Simulation summary

LAK on r2SCAN geometries run on InGaZnO4 with an amorphous structure, H atom (neighbours In at 1.86 Å (which has 5 O), In at 1.88 Å (4 O); nearest O at 2.63 and 2.63 Å) at an O vacancy holding one H (charge +1; as H on metal; the missing O was bonded to 2 In and 1 Zn; nearest metals In at 2.1 Å, In at 2.1 Å, Zn at 2.3 Å, Ga at 2.9 Å and Zn at 3.1 Å) (remark: such values missed their lab check, which had only other elements; a learned potential made the glass; the structure isn't a minimum in HSE06) finished: quadrupolar coupling C_Q(²H) = 0.071 MHz, quadrupolar asymmetry parameter η_Q = 0.14